r2SCAN+rVV10 predicts that orthorhombic LaYTe3 (Cmcm, No. 63) has a mean net atomic charge of La from Bader analysis of 1.75 e, a mean net atomic charge of Y from Bader analysis of 1.85 e and a mean net atomic charge of Te from Bader analysis of -1.20 e.
r2SCAN+rVV10 gives monoclinic Ba2Zn2SnAs4 (C2/m, No. 12) a mean net atomic charge of Ba from Bader analysis of 1.31 e, a mean net atomic charge of Zn from Bader analysis of 0.45 e, a mean net atomic charge of Sn from Bader analysis of 0.64 e and a mean net atomic charge of As from Bader analysis of -1.04 e.
r2SCAN predicts that monoclinic Na3Bi(AsO4)(BO3) (P2_1/m, No. 11) has a mean net atomic charge of Na from Bader analysis of 0.89 e, a mean net atomic charge of Bi from Bader analysis of 1.98 e, a mean net atomic charge of B from Bader analysis of 2.39 e, a mean net atomic charge of As from Bader analysis of 2.78 e and a mean net atomic charge of O from Bader analysis of -1.40 e.
r2SCAN+rVV10 gives rhombohedral Ga2PaBr6 (R-3, No. 148) a mean net atomic charge of Ga from Bader analysis of 0.70 e, a mean net atomic charge of Pa from Bader analysis of 2.30 e and a mean net atomic charge of Br from Bader analysis of -0.62 e.
r2SCAN predicts that rhombohedral La3PdO6 (R-3, No. 148) has a mean net atomic charge of La from Bader analysis of 2.11 e, a mean net atomic charge of Pd from Bader analysis of 1.13 e and a mean net atomic charge of O from Bader analysis of -1.24 e.
r2SCAN predicts that orthorhombic Y4AuGa3 (Pmm2, No. 25) has a mean net atomic charge of Y from Bader analysis of 1.63 e, a mean net atomic charge of Au from Bader analysis of -2.03 e and a mean net atomic charge of Ga from Bader analysis of -1.50 e.
r2SCAN gives monoclinic CaBi2RhO6 (P2_1/c, No. 14) a mean net atomic charge of Ca from Bader analysis of 1.59 e, a mean net atomic charge of Bi from Bader analysis of 1.90 e, a mean net atomic charge of Rh from Bader analysis of 1.58 e and a mean net atomic charge of O from Bader analysis of -1.16 e.
r2SCAN gives Ho4O4(BO3)Cl (P21/c) a mean net atomic charge of Ho from Bader analysis of 2.20 e, a mean net atomic charge of B from Bader analysis of 2.41 e, a mean net atomic charge of O from Bader analysis of -1.49 e and a mean net atomic charge of Cl from Bader analysis of -0.80 e.
r2SCAN predicts that Y3Ru2Sn (P4/mmm) has a mean net atomic charge of Y from Bader analysis of 1.51 e, a mean net atomic charge of Ru from Bader analysis of -1.69 e and a mean net atomic charge of Sn from Bader analysis of -1.17 e.
r2SCAN predicts that orthorhombic TaVRhPt (Pmmm, No. 47) has a mean net atomic charge of Ta from Bader analysis of 1.26 e, a mean net atomic charge of V from Bader analysis of 1.04 e, a mean net atomic charge of Rh from Bader analysis of -0.86 e and a mean net atomic charge of Pt from Bader analysis of -1.44 e.
r2SCAN predicts that hexagonal CaNi6Ga4 (P-6m2, No. 187) has a mean net atomic charge of Ca from Bader analysis of 1.38 e, a mean net atomic charge of Ni from Bader analysis of -0.29 e and a mean net atomic charge of Ga from Bader analysis of 0.08 e.
r2SCAN+rVV10 gives C20H12AgN3O3 (P-1) a mean net atomic charge of Ag from Bader analysis of 0.65 e, a mean net atomic charge of C from Bader analysis of 0.09 e, a mean net atomic charge of O from Bader analysis of -0.58 e, a mean net atomic charge of N from Bader analysis of -0.58 e and a mean net atomic charge of H from Bader analysis of 0.09 e.
r2SCAN gives rhombohedral Sr3Pd8Bi (R3m, No. 160) a mean net atomic charge of Sr from Bader analysis of 1.34 e, a mean net atomic charge of Pd from Bader analysis of -0.52 e and a mean net atomic charge of Bi from Bader analysis of 0.16 e.
r2SCAN+rVV10 gives orthorhombic BaPdSnSb (Cmcm, No. 63) a mean net atomic charge of Ba from Bader analysis of 1.27 e, a mean net atomic charge of Pd from Bader analysis of -0.85 e, a mean net atomic charge of Sn from Bader analysis of 0.18 e and a mean net atomic charge of Sb from Bader analysis of -0.59 e.
r2SCAN gives monoclinic Mn4NiPd5 (C2/m, No. 12) a mean net atomic charge of Mn from Bader analysis of 0.81 e, a mean net atomic charge of Ni from Bader analysis of -0.19 e and a mean net atomic charge of Pd from Bader analysis of -0.61 e.
r2SCAN predicts that monoclinic La4Ga2P (C2/m, No. 12) has a mean net atomic charge of La from Bader analysis of 1.22 e, a mean net atomic charge of Ga from Bader analysis of -1.50 e and a mean net atomic charge of P from Bader analysis of -1.87 e.
r2SCAN gives orthorhombic SrAgIn (Imm2, No. 44) a mean net atomic charge of Sr from Bader analysis of 1.36 e, a mean net atomic charge of Ag from Bader analysis of -0.79 e and a mean net atomic charge of In from Bader analysis of -0.57 e.
r2SCAN predicts that tetragonal Hf(P2S6)2 (I4_1/a, No. 88) has a mean net atomic charge of Hf from Bader analysis of 2.25 e, a mean net atomic charge of P from Bader analysis of 1.55 e and a mean net atomic charge of S from Bader analysis of -0.70 e.
r2SCAN gives hexagonal La2Mg6Ag3 (P-62m, No. 189) a mean net atomic charge of La from Bader analysis of 1.41 e and a mean net atomic charge of Ag from Bader analysis of -2.56 e.
r2SCAN predicts that orthorhombic Mg6Pd5Zn (Immm, No. 71) has a mean net atomic charge of Mg from Bader analysis of 1.58 e, a mean net atomic charge of Pd from Bader analysis of -1.72 e and a mean net atomic charge of Zn from Bader analysis of -0.90 e.
r2SCAN predicts that YbNi2B2C (I4/mmm) has a mean net atomic charge of Yb from Bader analysis of 1.59 e, a mean net atomic charge of Ni from Bader analysis of -0.11 e, a mean net atomic charge of B from Bader analysis of 0.53 e and a mean net atomic charge of C from Bader analysis of -2.43 e.
r2SCAN predicts that tetragonal Ti4AgAu (P4/mmm, No. 123) has a mean net atomic charge of Ag from Bader analysis of -1.04 e and a mean net atomic charge of Au from Bader analysis of -1.32 e.
r2SCAN gives NaAgP2O6 (C2/c) a mean net atomic charge of Na from Bader analysis of 0.91 e, a mean net atomic charge of Ag from Bader analysis of 0.76 e, a mean net atomic charge of P from Bader analysis of 3.84 e and a mean net atomic charge of O from Bader analysis of -1.56 e.
r2SCAN+rVV10 predicts that monoclinic C10H12F6O6 (P2_1/c, No. 14) has a mean net atomic charge of C from Bader analysis of 0.92 e, a mean net atomic charge of H from Bader analysis of 0.17 e, a mean net atomic charge of O from Bader analysis of -1.19 e and a mean net atomic charge of F from Bader analysis of -0.68 e.